Computed values

orthorhombic ordered Mg₀.₂₅Cd₀.₇₅Te (#38) by GGA-PBEsol => computed minimum direct energy gap 0.825 eV
monoclinic La₂TaNbO₈ (lanthanum tantalum niobium oxide) (#5), at the lattice parameters of Y₂TaNbO₈ by GGA-PBEsol => computed minimum direct energy gap 3.856 eV
monoclinic Pb₆S₅Se (#12), under 2 GPa by LDA (VWN) => computed minimum direct energy gap 0.180 eV
orthorhombic ordered Hf₀.₂₅Zr₀.₇₅O₂ (#65) by HSE06@PBE => computed minimum direct energy gap 5.445 eV
GeSe, sheet by r2SCAN meta-GGA => computed minimum direct energy gap 1.002 eV
Y3Si6N11 (P4bm), -0.75% biaxial strain in the (110) plane by HSE06@PBE => computed minimum direct energy gap 4.546 eV
MgSnO2 (P4mm) by r2SCAN+D3(BJ) => computed minimum direct energy gap 2.362 eV
pyrite-type germanium dioxide by GW (G0W0 from PBE) => computed minimum direct energy gap 1.886 eV; vs observed: GeO2 (rutile, P42/mnm): band gap = 4.68 eV
WMoS4, sheet, +0.75% biaxial strain in its plane by RPBE => computed minimum direct energy gap 1.667 eV
cubic double perovskite AlSr₂SbO₆ by r2SCAN meta-GGA => computed minimum direct energy gap 3.017 eV
monoclinic MgSnGe₂N₄ (#8) by GGA-PBE => computed minimum direct energy gap 1.426 eV
cubic TlF (thallium fluoride) (#221) by HSE06@PBE => computed minimum direct energy gap 2.735 eV
trigonal PbSi₄C₅ (#156) by GFN1-xTB (tight binding) => computed minimum direct energy gap 2.493 eV
SiGe (P3m1) by r2SCAN0 => computed minimum direct energy gap 2.567 eV
zinc-blende aluminum phosphide (#216) by GW (G0W0 from PBE) => computed minimum direct energy gap 4.117 eV; vs observed: smallest direct gap = 3.62 eV
rhombohedral InSbI₆ (#146) by vdW-DF-cx => computed minimum direct energy gap 1.608 eV
AlOCl (aluminum oxychloride), isolated sheet by HSEsol => computed minimum direct energy gap 7.516 eV
orthorhombic ZnGeO₂ (#36) by DFT-LDA => computed minimum direct energy gap 2.000 eV
tetragonal Sr₂ZrSnO₆ (strontium zirconium tin oxide) (#123) by r2SCAN meta-GGA => computed minimum direct energy gap 3.453 eV
wurtzite beryllium telluride, -1.5% (0001) biaxial strain by vdW-DF-cx => computed minimum direct energy gap 3.284 eV; vs observed: unstrained BeTe (F-43m): smallest direct gap = 4.2 eV
tetragonal Li₂S (lithium sulfide) (#136) by PBE0@PBE => computed minimum direct energy gap 4.455 eV
CdZnS2 (R3m), -1% biaxial strain in the (10-10) plane by HSE06@PBE => computed minimum direct energy gap 2.389 eV
alpha-lead fluoride (#62), +2.4% (001) biaxial strain by PBE0@PBE => computed minimum direct energy gap 6.554 eV; vs observed: unstrained PbF2 (cubic, Fm-3m): band gap = 5.0 eV
tetragonal SrSnBr₄ (strontium tin bromide) (#129) by GW (G0W0 from PBE) => computed minimum direct energy gap 4.079 eV